Calculated properties

Calculations on Ba3BiRh2O9 (P-3m1, trigonal) with r2SCAN yield a net magnetization of 0.2 μB/atom.